trigonal CoNi2InSb (P3m1) | DFT (LDA) | mean density of states in a window of roughly ±0.2 eV centred on E_F 0.734 states/eV per atom
orthorhombic TaRuNiCu (Pmmm), fixed TaRuPtCu cell | DFT-PBEsol | mean density of states in a window of roughly ±0.2 eV centred on E_F 0.250 states/eV per atom | largest local spin magnetic moment μ_spin 0.000 Bohr magnetons | direction-averaged ω_p 2.655 eV | bulk resistivity × MFP, directional mean 36.30 10⁻¹⁶ Ω m²
Gd2BiO2 (I4/mmm), +1% uniaxial strain along [001], other dimensions held | DFT-PBEsol | mean density of states in a window of roughly ±0.2 eV centred on E_F 0.141 states/eV per atom | spin polarization near E_F -11.89 % | largest local spin magnetic moment μ_spin 6.831 Bohr magnetons | strain energy E_s 0.661 meV/atom | uniaxial tensile stress (negative in compression) 1.041 GPa
CrRh2 (P63/mmc), +2% biaxial strain in the (11-20) plane | DFT-HSE06 | mean density of states in a window of roughly ±0.2 eV centred on E_F 0.565 states/eV per atom | strain energy E_s 17.55 meV/atom | mean in-plane stress σ_∥ (positive = tensile) 10.49 GPa
rhombohedral Ti2SnC (R3m) | LAK | mean density of states in a window of roughly ±0.2 eV centred on E_F 0.366 states/eV per atom | Fermi-surface average of v_F 5.482 10⁵ m/s
tetragonal TaNbSn (I4mm) | DFT-HSE06 | mean density of states in a window of roughly ±0.2 eV centred on E_F 0.324 states/eV per atom | Fermi-surface average of v_F 5.871 10⁵ m/s
tetragonal Ru2Al3 (I4/mmm) | revTPSS | mean density of states in a window of roughly ±0.2 eV centred on E_F 0.274 states/eV per atom
Sn3PbSi2 (Imm2) | PBEsol+D3 | mean density of states in a window of roughly ±0.2 eV centred on E_F 0.084 states/eV per atom
tetragonal LaPdGeP (P4/nmm) | r²SCAN+D3(BJ)-ATM | mean density of states in a window of roughly ±0.2 eV centred on E_F 0.429 states/eV per atom
hexagonal TiSe2 (P63mc), biaxially strained by -1.6% in the (0001) plane | DFT-r2SCAN | mean density of states in a window of roughly ±0.2 eV centred on E_F 0.278 states/eV per atom
tetragonal TiVGe (I4/mmm) | DFT-HSE06 | mean density of states in a window of roughly ±0.2 eV centred on E_F 0.417 states/eV per atom
monoclinic Sc4PAsBi2 (P2/m), [010], [001] shear strain component = +5.4% | DFT (LDA) | mean density of states in a window of roughly ±0.2 eV centred on E_F 0.305 states/eV per atom | strain energy E_s 9.517 meV/atom | stress in shear 2.570 GPa